First-principles data

According to B3LYP-D4/C-PCM, the third transition state in the aqueous cleavage of the Si-O bond of Si(OH)F2-OH by H3PO4 with H3O⁺ (3 further explicit waters, etchant at 1 mol/L, its parts already together, associative path; at this point: Si-O breaks) has a Si-O bond distance (bond to the leaving group) of 2.332 Å and an unsigned wavenumber of the imaginary mode of 146 cm^-1.
According to optB86b-vdW on r2SCAN geometries, vacancy-assisted Ca migration in Ni2Al3 (P-3m1) (on Ni's site, paired with a vacancy of Ni, rich limits set by the pure elements or spontaneous vacancies, ignoring other compounds) (remark: the same calculation in r2SCAN missed its lab check; an upper bound; diffusion in real samples may be far faster) has an activation energy of diffusion with equilibrium vacancies, Ni-rich of 2.77 eV and an activation energy of diffusion with equilibrium vacancies, Al-rich of 1.23 eV.
At the HSE06-D3(BJ)//r2SCAN+rVV10 level, the reaction O-SbCl2* + H → O-SbCl* + HCl (ligand's removal by a hydrogen atom; following O-H* + SbCl3 → O-SbCl2* + HCl; the grafted Sb is bonded to one O of the surface) on α-cristobalite SiO2(101) with 4.9 single silanols per nm² (1.63 nm² cell) (remark: not checked against measurements) shows a barrier height referenced to the adsorbed state of 0.15 eV, a transition state energy with respect to the isolated reactants of 0.11 eV, a barrier for the back reaction of the adsorbed products of 1.18 eV and an overall energy barrier including desorption (largest rise from any state to a later one) of 0.42 eV.
At the DFT (r2SCAN) level, P on Ge's site next to interstitial O in zinc-blende SiGe (F-43m) (an ordered alloy, charge -1, C2v symmetry, local vibrational mode: the 6th highest of 8, in a phonon gap) shows a fraction of the mode's kinetic energy on a Si atom 2.28 Å from the defect's P atom (larger fraction of 2 such atoms) of 0.17, a fraction of the mode's kinetic energy on a Si atom 2.28 Å from the defect's P atom (smaller fraction of 2 such atoms) of 0.17, a mode kinetic energy fraction on the defect O of 0.16, a fraction of the mode's kinetic energy on a Si atom 1.72 Å from the defect's O atom (larger fraction of 2 such atoms) of 0.13, a fraction of the mode's kinetic energy on a Si atom 1.72 Å from the defect's O atom (smaller fraction of 2 such atoms) of 0.12 and a mode kinetic energy fraction on the defect P of 0.07.
According to PBEsol (partly with r2SCAN force constants) + T-matrix and Boltzmann transport, vanadium incorporated on the In sublattice in indium gallium zinc oxide (R3m) (ordered model, charge +2, no free-carrier scattering, 1e20 defects/cm³, 300 K, relaxation-time approximation) (remark: the same calculation in r2SCAN missed its lab check on dopants that give free carriers; the defect's scattering is probably a little low; the change in the bonds probably reaches beyond the atoms calculated; the real, disordered material conducts heat much less well) has a phonon mean free path ℓ at which the normalised accumulated κ is 50% of 220 nm.
At the DFT (r2SCAN) level, Be incorporated on the Si sublattice in nickel disilicide (Fm-3m) (rich limits set by the pure elements or spontaneous vacancies, ignoring other compounds) (remark: not checked against measurements) shows a dissolution energy of Be from bulk Be (Ni-rich) of -0.95 eV and a dissolution energy of Be from bulk Be (Si-rich) of -0.78 eV.
At the transition-state theory on RPBE with r2SCAN+rVV10's prefactor level, a single Nb adatom at a close-packed step of Pt(100) (remark: the same calculation in r2SCAN+rVV10 missed its lab check on barriers; the adatom is metastable, as it's lower once it enters or rearranges the surface; the prefactor is assumed, and may be tenfold off; only a scale, as the barrier is under 3 kT) shows a frequency per pathway of exchange descent at the step edge at 400 °C of 3.2e+11 s⁻¹.
At the binary-encounter-Bethe (BEB) theory on G0W0 levels//ωB97X-D3(BJ) level, gaseous AlCl2(NCO) (name: dichloro(isocyanato)aluminium) (remark: not checked against measurements) shows an electron impact energy at maximum σ_ion of 76 eV.
According to PW6B95-D3(BJ)//ωB97X-D3(BJ), the gas-phase oxidative addition CoH(PF3)3 + Si2H6 → CoH(SiH3)2(PF3)3 (remark: the same calculation in ωB97M-V missed its lab check on transition metals' reaction enthalpies) has a ΔH_r(T = 298 K) of -141.8 kJ/mol.
At the r2SCAN with half a core hole level, an O atom (neighbours Ga at 1.93 Å (which has 6 O), Ga at 1.98 Å (5 O), In at 2.24 Å (6 O), In at 2.27 Å (6 O)) in amorphous InGaO_x (In/Ga = 3/1) (defect-free, quenched sample 8, 1 eV broadening, energy scale calibrated to ZnO's measured peak) (remark: not checked against measurements; a learned potential made the glass) shows an absolute height of the 1st of 3 peaks in the oxygen K-edge absorption spectrum of 0.98 Mb, an oxygen K-edge photoabsorption cross section at peak 2 of 3 of 0.89 Mb and a peak absorption cross section σ_peak at the oxygen K edge (3rd peak out of 3) of 1.06 Mb.
At the rev-vdW-DF2 level, CH3CH2I on the DMBD-covered Ru(0001) surface (1.3 DMBD nm⁻²) (1.59 nm² cell, dmbd: 2,3-dimethylbutadiene) shows an adsorbate net charge from Bader charge analysis of 0.06 e, a ΔWF on adsorption of -0.38 eV and a maximum harmonic vibrational wavenumber of the adsorbate of 3031 cm^-1.
According to HSE06-D3(BJ)//r2SCAN+rVV10, the etch step (*N)3Si(NH2) + HCl(g) → (*N)3SiCl + NH3(g) (HCl replacing NH2) on amorphous Si3N4 slab bearing 4.3 NH2 and 4.3 NH per square nanometer of surface (at the Si that starts bonded to N at 1.73, N at 1.73, N at 1.79 and N at 1.79 Å, whose 1.73 Å bond breaks, 1.16 nm² cell) (remark: not checked against measurements; a proton is already shared or passed in the adsorbed state; one patch of a glass that a learned potential made; one site of one small amorphous model; the surface is metastable, as it has a lower form) has an energy of adsorption before reaction (negative = favourable) of -1.39 eV.
According to RPBE//rev-vdW-DF2, the reaction N2H4* → 2 NH2* on Ir(111) precovered with 1.9 acac per nm² (1.61 nm² cell, acac: acetylacetonate) has an activation barrier relative to the adsorbed reactant of 0.32 eV and an E_a,rev (from separately adsorbed products) of 1.23 eV.
According to DFT (r2SCAN), an O atom (bonded to 3 Ga at 1.87 to 1.92 Å) in amorphous In-Ga oxide (In:Ga = 1:5) (defect-free, quenched sample 3) (remark: such values missed their lab check; a learned potential made the glass) has an electric quadrupole coupling constant C_Q of the O-17 nucleus of 5.37 MHz and an electric field gradient asymmetry parameter of 0.39.
According to DLPNO-CCSD(T)/CBS//B3LYP-D4 plus ωB97M-V/SMD solvation, the aqueous cleavage of the Si-As bond of SiF3-AsH2 (a cluster model of arsenic-doped silicon) by HF (3 further explicit waters, etchant at 1 mol/L, associative path) (remark: this method missed its lab check) has a free energy of activation ΔG_act (25 °C, max. rise from reactants or any prior minimum) of 59.1 kJ/mol and a log10 of the Eyring rate constant per bond (s⁻¹) at 25 °C and 1 M etchant of 2.4.
According to DD-RSH-CAM, interstitial B in YAl3N4 (Cm) (an ordered alloy) (remark: a lower state may be missing; the guest may have taken a host atom's site; a charge may not be stable; this method missed its lab check) has a (3+/2+) charge transition level above the VBM of 3.00 eV and a (3+/2+) charge transition level below the CBM of 1.26 eV.